crystal; case; theory; remark; result
amorphous Al2O3 with 7.2 OH per nm²; "O atom (bonded to C and Hf, and to Al of the surface; O-C 1.42 Å, O-Hf 2.33 Å, O-surface Al 1.85 Å) of intact adsorbed Hf(OMe)4, coverage 0.90 per nm²"; r²SCAN on r²SCAN+rVV10 geometries; "one small patch, and a learned potential made the glass; the surface is metastable, as it has a lower form; partly dissociated, with a bond stretched by over 18%; a bond of the surface opens"; "ground-state Bader charge of O -1.35 e; O Bader charge (core-hole state, incl. hole charge) -0.78 e; increase in the adsorbate's Bader electron population with the core hole (an overestimate of the charge transfer) 0.15"
hydroxylated (101) surface of α-cristobalite SiO2, 4.9 OH nm⁻², all single silanols; "reaction O-SiH2(NHtBu)* + NH3 → O-SiH2(NH2)* + tBuNH2 (co-reactant's ligand exchange; following O-H* + SiH2(NHtBu)2 → O-SiH2(NHtBu)* + tBuNH2; the grafted Si is bonded to one O of the surface), surface supercell of 1.63 nm²"; r²SCAN+rVV10; -; "d_Si-N (new bond, final state) 1.75 Å; d_H-O (new bond, final state) 0.97 Å"